Simulation summary

Task: estimate the r²SCAN result for H interstitial near the m-ZrO2(001)/a-SiO2 interface (within amorphous SiO2, 6.8 Å off interface 2, attached to 1 O in charge state q = +1, to 1 Si in charge state q = -1) (remark: one site in one model; shallow levels aren't counted; its depth differs with its charge).
Answer: lowest-formation-energy charge state at the VBM of monoclinic ZrO2 1 e and most stable charge state with the Fermi level at the conduction-band minimum of monoclinic ZrO2 -1 e